Simulation summary

r2SCAN predicts that Zn at the Σ3 (112)[1-10] twin (coherent, symmetric tilt) in bcc W (boundary loaded with 1.36 solute atoms per nm²) (remark: this method missed its lab check) has a segregation energy from its most stable site in bulk W (negative if bound) (most stable site) of -0.34 eV.